First-principles data

N12 gives V(Th)^0 in ThS2 [Fm-3m, #225] (48-atom supercell, S-rich conditions) a defect formation enthalpy ΔHf of 5.24 eV.

OFR2 predicts that V(Si)^0 in WMn2Si [P4/mmm, #123] (vs. pure elements, 32 atoms/cell) (remark: doubtful: it includes the strain energy of another functional's geometry) has a defect formation enthalpy ΔHf of 3.97 eV.

DFT (LDA) gives a neutral O interstitial in Mg7ZnO8 [Cm] (32-atom cell, from the pure elements) (remark: doubtful: it includes the strain energy of another functional's geometry) a defect formation enthalpy ΔHf of 1.10 eV.

PET-OMAD-S (machine-learned potential) gives Mo(Nb)^0 (site 2 of 4) in Nb7Mo [P4/mmm, #123] (32-atom supercell, Nb-rich conditions) a defect formation enthalpy ΔHf of 0.07 eV.

DFT-PBEsol gives a neutral vanadium antisite on the Ge site in Sc2V2Ge2N [I4/mmm, #139] (vs. pure elements, 35 atoms/cell) a defect formation enthalpy ΔHf of 2.78 eV.

DFT (r2SCAN) gives V(Rh)^0 (site 1 of 4) in SrLa3Rh8 [R3m, #160] (vs. pure elements, 36 atoms/cell) a defect formation enthalpy ΔHf of 1.74 eV.

WC gives V(Pt)^0 (site 6 of 7) in Pt11In5 [P2/m, #10] (32-atom supercell, Pt-rich conditions) (remark: doubtful: it includes the strain energy of another functional's geometry) a defect formation enthalpy ΔHf of 1.18 eV.

r²SCAN+D3(BJ) predicts that V(Se)^0 in TaMoS3Se [R3m, #160] (vs. pure elements, 24 atoms/cell) has a defect formation enthalpy ΔHf of 3.23 eV.

r²SCAN+rVV10 predicts that Pb(Y)^0 (8-fold site) in Y5NiPb3 [P63/mcm, #193] (vs. pure elements, 36 atoms/cell) has a defect formation enthalpy ΔHf of 1.35 eV.

hybrid DFT (HSE06) predicts that a neutral S-on-As antisite (site 1 of 2) in Sc6As3PS2 [C2/m] (36-atom cell, from the pure elements) (remark: doubtful: it includes the strain energy of another functional's geometry) has a defect formation enthalpy ΔHf of -0.88 eV.

DFT (r2SCAN) gives H(i)^0 in W2VReS8 [Imm2, #44] (vs. pure elements, 24 atoms/cell) (remark: doubtful: it includes the strain energy of another functional's geometry) a defect formation enthalpy ΔHf of 1.39 eV.

optPBE-vdW gives Sn(Si)^0 (site 3 of 3) in ordered Sn0.25Si0.25Ge0.5 [Pmm2, #25] (vs. pure elements, 32 atoms/cell) (remark: doubtful: it includes the strain energy of another functional's geometry) a defect formation enthalpy ΔHf of 0.12 eV.

optB86b-vdW gives V(Sb)^0 (next to 1 Al and 3 In) in ordered In0.75Al0.25Sb [C2, #5] (vs. pure elements, 48 atoms/cell) (remark: doubtful: it includes the strain energy of another functional's geometry) a defect formation enthalpy ΔHf of 2.03 eV.

PET-OMat-S+D3(BJ) (machine-learned potential) gives Y(Na)^0 (site 1 of 2) in Na2YScSe4 [P2/m, #10] (vs. pure elements, 32 atoms/cell) a defect formation enthalpy ΔHf of -0.63 eV.

DFT (r2SCAN) predicts that a neutral Ga interstitial in Ga6As5Sb [Pmm2] (24-atom cell, from the pure elements) (remark: doubtful) has a defect formation enthalpy ΔHf of 2.85 eV.

SevenNet-l3i5 (machine-learned potential) predicts that V(Ta)^0 in TaNbSn [I4mm, #107] (vs. pure elements, 27 atoms/cell) has a defect formation enthalpy ΔHf of 0.81 eV.

r²SCAN+D3(BJ) gives V(Sb)^0 (site 2 of 4) in Bi2Sb4Se3Te6 [P3m1, #156] (vs. pure elements, 45 atoms/cell) a defect formation enthalpy ΔHf of 1.82 eV.

rVV10 gives a neutral Li interstitial in Pt5S4Se6 [P3m1] (60-atom cell, from the pure elements) a defect formation enthalpy ΔHf of -1.10 eV.

PET-MAD-S 1.6 (machine-learned potential) predicts that V(Te)^0 (site 2 of 4) in Cd3Hg3S2Te4 [Pm, #6] (vs. pure elements, 24 atoms/cell) has a defect formation enthalpy ΔHf of 1.61 eV.

DFT-PBEsol gives V(Sn)^0 (site 3 of 3) in Pb4Sn3S4Se3 [Cm, #8] (vs. pure elements, 42 atoms/cell) a defect formation enthalpy ΔHf of 1.27 eV.

PET-MAD-S 1.6 (machine-learned potential) predicts that Sc(Al)^0 in Sc2MoAl3 [R-3m, #166] (vs. pure elements, 24 atoms/cell) has a defect formation enthalpy ΔHf of 1.78 eV.

TPSS predicts that V(In)^0 (site 2 of 2) in InAl2As3 [P1, #1] (vs. pure elements, 24 atoms/cell) (remark: doubtful: it includes the strain energy of another functional's geometry) has a defect formation enthalpy ΔHf of 2.84 eV.

DFT (r2SCAN) gives a neutral Pt-on-Al antisite (11-fold site) in Co2PtCu4Al3 [P3m1] (30-atom cell, from the pure elements) a defect formation enthalpy ΔHf of -0.58 eV.

MACE-MPA-0+D3(BJ) (machine-learned potential) gives Zr(Hf)^0 (site 2 of 2) in ordered Hf0.5Zr0.25Ti0.25O2 [Pm, #6] (vs. pure elements, 24 atoms/cell) a defect formation enthalpy ΔHf of 0.56 eV.

DFT (r2SCAN) gives V(Cu)^0 in Ba2MgCu2 [P4/mbm, #127] (vs. pure elements, 40 atoms/cell) (remark: doubtful: the cells may differ in a second way, such as a distortion that only some of them made, so their differences needn't come from the stated change) a defect formation enthalpy ΔHf of -0.35 eV.

hybrid DFT (HSE06) predicts that V(Zn)^0 (site 6 of 6) in Zn6S3SeTe2 [Cm, #8] (vs. pure elements, 24 atoms/cell) (remark: doubtful: it includes the strain energy of another functional's geometry) has a defect formation enthalpy ΔHf of 3.42 eV.

PET-OMat-S (machine-learned potential) gives V(W)^0 in a sheet of NbWS2Te2 (vs. pure elements, 36 atoms/cell) a defect formation enthalpy ΔHf of 3.63 eV.

DFT (r2SCAN) gives V(As)^0 (site 7 of 8) in ordered In0.5Ga0.375Al0.125As [Pm, #6] (vs. pure elements, 32 atoms/cell) a defect formation enthalpy ΔHf of 3.00 eV.

PET-OMat-S (machine-learned potential) gives V(Ag)^0 in BaAg3Te3 [R-3, #148] (vs. pure elements, 28 atoms/cell) a defect formation enthalpy ΔHf of 0.99 eV.

SevenNet-l3i5 (machine-learned potential) predicts that In(Te)^0 (site 2 of 3) in Ba2InTe4 [P21/m, #11] (vs. pure elements, 28 atoms/cell) has a defect formation enthalpy ΔHf of 1.06 eV.

PET-OMat-S (machine-learned potential) gives a neutral Ni-on-Ir antisite in CaIrNi [C2/m] (36-atom cell, from the pure elements) a defect formation enthalpy ΔHf of 0.47 eV.

AM05 predicts that a neutral Ru vacancy in WRu3Ge4 [R3] (32-atom cell, from the pure elements) (remark: doubtful: it includes the strain energy of another functional's geometry) has a defect formation enthalpy ΔHf of 1.13 eV.